Q: What does DFT-PBEsol give for orthorhombic CrFeAs2 (Pmc2_1)?
A: The volume is 13.4 Å³ per atom.

Task: estimate the DFT-PBEsol result for triclinic CdMgZnO3 (P1).
Answer: volume 13.2 Å³ per atom